1. pyrite FeS2: r2SCAN meta-GGA density 5.05 g/cm³, energy above competing phases 11 meV/atom, cohesive energy 4.03 eV/atom [measured: density = 5 g/cm³ (pyrite), cohesive energy = 1152.1 kJ/mol (standard enthalpy of atomisation at 298 K)]